Computed values

A scandium substitutional on aluminum complexed with a zirconium substitutional on aluminum (ScAl–ZrAl) in wurtzite aluminum nitride (charge 0, spin 1/2, about C1 symmetry, nucleus: Zr with 4 N at 2.04 to 2.12 Å, part of the defect and with the most spin) was studied in hybrid DFT (HSE06), where its Voronoi atomic spin population ρ equals 0.323 electrons, its integrated s spin density inside the atomic PAW sphere equals 0.027 electrons, its p contribution to the site's PAW-sphere spin magnetisation equals 0.013 electrons, its integrated d spin density inside the atomic PAW sphere equals 0.159 electrons and its f-orbital spin population in the atom's PAW sphere equals 0.002 electrons.
Within PBEsol with a finer k-mesh on r2SCAN+rVV10 geometries, a shorted Hf₀.₅Zr₀.₅O₂-based FeCAP (Pca21 phase, (111) orientation) with Pt(111) electrodes (6 cation planes thick, ordered alloy, fcc Pt strained to fit the film, abrupt single-domain model, polarization counted from cubic fluorite, with 1/2 N added for each outermost cation at its top interface, polarized away from the top interface) (remark: not checked against measurements; an electrode reconstructed; an electrode reconstructed in the reference capacitor; includes any change in the interface's reconstruction) is found to have a ΔE(stoichiometric → N-rich interface), with N taken from N₂ at 0 K, uncorrected of 0.81 eV per N added.
zirconium dioxide (ZrO₂) (P4₂/nmc) (tetragonal structure, in tension along [110], other stresses relaxed) was studied in DFT (r2SCAN), where its lowest vibrational frequency of a small supercell strained 2.5% in tension (rigid translations removed, imaginary shown as negative) equals 2.24 THz.
polar orthorhombic (Pca21) HfO2 with Si on 3.12% of the cation sites and Ti on 3.12% of the cation sites (stress-free, one quasi-random Hf30SiTiO64 cell, uniform polarization reversal with oxygen crossing the cation planes, through Pbcm) was studied in HSE06 on r2SCAN+rVV10 geometries, where its calculated bandgap (at the transition state) equals 4.61 eV.